Calculated properties

clerite (MnSb2S4); DFT-r2SCAN; b-axis electron effective mass: 0.22 m0; electron mass parallel to the a-axis: 0.85 m0; conduction-band effective mass along c: 1.4 m0
MnW3 in No. 223; DFT-r2SCAN; interband ε2 at 0.5 eV: 142; interband ε2 at 0.75 eV: 76; interband ε2 at 1 eV: 53; interband ε2 at 1.25 eV: 57; interband ε2 at 1.5 eV: 45; interband ε2 at 2 eV: 33
Hf2ZrTaFe8 in P3m1; r²SCAN+SOC; magnetocrystalline anisotropy constant: 0.33 MJ/m³; magneto-crystalline anisotropy energy E_MCA: 0.045 meV per magnetic atom; μ₀H_K: 0.81 T; magnetic hardness parameter: 0.63; theoretical limit of the magnetic energy product (BH)_max: 211 kJ/m³; spin magnetization μ₀M: 1.03 T
K2Np3O8(SeO3)2 in P-1; DFT-HSE06; calculated energy band gap: 3.36 eV